Q: What does a mean-field microkinetic model on r2SCAN+rVV10//rev-vdW-DF2 (worse than guessing on published processes) give for thermal ALD of NiSi on Ni/Si-terminated NiSi(111) from Ni(Me-amd)2, then SiH4, then H2 (doses: 10 Pa for 2 s then 100 Pa for 10 s then 100 Pa for 10 s, with 5 s purges, Me-amd: N,N'-dimethylacetamidinate) (remark: this model missed its lab check; growth from the precursor alone may be false; the precursor already loosens a ligand as it lands; the model has no sink for the precursor's carbon, so any that stays limits growth; unlimited, CVD-like growth from an endless supply of gas, off the film's composition, with solid C favoured; the cycles swing, perhaps falsely, and their mean is taken)?
A: The net growth per cycle (GPC) of Ni at 200 °C is 0.16 atoms/nm² and the net growth per cycle (GPC) of Si at 200 °C is 0.082 atoms/nm².

Q: What does a mean-field microkinetic model on optB88-vdW//rev-vdW-DF2 (worse than guessing on published processes) give for ABC-type thermal ALD of Ni2Si (A = Ni(CH2CHCH2)2, B = Si2Cl6, C = H2) on the Ni-terminated δ-Ni2Si(100) surface in the b < a < c cell setting (doses: 10 Pa for 2 s then 100 Pa for 10 s then 100 Pa for 10 s, with 5 s purges) (remark: this model missed its lab check; growth from the precursor alone may be false; the precursor already loosens a ligand as it lands; the model has no sink for the precursor's carbon, so any that stays limits growth; self-limited growth, off the film's composition)?
A: The net growth per cycle (GPC) of Ni at 100 °C is 3.3 atoms/nm² and the net growth per cycle (GPC) of Si at 100 °C is 0.013 atoms/nm².